Computed values

## H-terminated Si(111) (one H per surface Si atom), etch step (*Si)SiCl3 + H2O(g) → *SiH + SiCl3(OH)(g) (H2O breaking the last Si-Si back bond), 1.15 nm² cell
HSE06-D3(BJ)//r2SCAN+rVV10 results
remark: its k-points omit Γ, so the gap may be too wide
E_LUMO − E_vac of the slab (after the step, any gaseous product desorbed): -3.43 eV